Calculated properties

Calculations on InSnVCl6 in P312 with r2SCAN+U+rVV10 yield a site moments (V) of 1.81 μB. Calculations on FeRu5Al4 in P4/mmm with r2SCAN yield a field gradient Vzz (Fe) of -0.51 ×10²¹ V/m² and a field gradient's asymmetry (Fe) of 0.95. With r2SCAN+rVV10, we obtain for C16H13NO5S2Se in P21 a field gradient Vzz (N) of -4.71 ×10²¹ V/m², a field gradient's asymmetry (N) of 0.08, a quadrupole coupling size (N) of 2.33 MHz, a highest NQR line (N) of 1.80 MHz, a field gradient Vzz (Se) of 40.8 ×10²¹ V/m² and a field gradient's asymmetry (Se) of 0.83. With HSE06, we obtain for SiH2Cl6 in C2/c a calculated band gap of 7.02 eV. With r2SCAN+U, we obtain for RbUCl5 in C2/c an electron density of states mass of 20 m_e, an effective density of conduction states at 300 K of 2.2e+21 per cm³, a distance to the next conduction band of its spin of 0.30 eV, a hole density of states mass of 28 m_e, an effective density of valence states at 300 K of 3.7e+21 per cm³ and a distance to the next valence band of its spin of 0.02 eV. With r2SCAN+rVV10, we obtain for RbZnScCl6 in P-31c an energy above hull of 32 meV/atom, a cohesive energy of 3.73 eV/atom and a density of 2.64 g/cm³. Calculations on MgCu4Zn8 in I4/mmm with r2SCAN yield an interband ε2 (0.5 eV) of 110, an interband ε2 (0.75 eV) of 93, an interband ε2 (1 eV) of 97, an interband ε2 (1.25 eV) of 62, an interband ε2 (1.5 eV) of 50 and an interband ε2 (2 eV) of 25. With r2SCAN+rVV10, we obtain for AgInBr4 in P-42c a volume of 33.0 Å³/atom.